Simulation summary

crystal, symmetry, case, method, lowest optical phonon frequency at Γ (imaginary shown as negative) [cm⁻¹]
Y2PdAg, P4/mmm, -, PBEsol, 83.89
B5N3PAs, Imm2, "[001], [100] shear strain component = +0.75%", PET-OMAD-S (machine-learned potential), 149.2
TaVSiC3, P3m1, -, PBEsol, 88.18
Sb3InSe2S2Te2, Cm, -, r2SCAN+D3(BJ), 37.71
ordered Sr0.5Ca0.5Mg2GaSn, Amm2, -, PET-MAD-S 1.6 (machine-learned potential), 77.14
trirutile-type magnesium ditantalate, -, uniaxial strain ε = -1.6% along [110], MACE-MPA-0+D3(BJ) (machine-learned potential), 32.34
CrB-type YGe, Cmcm, -1.6% biaxial strain in the (001) plane, HSE06, 116.3
CsKPH, P3m1, -, BEEF-vdW, 63.17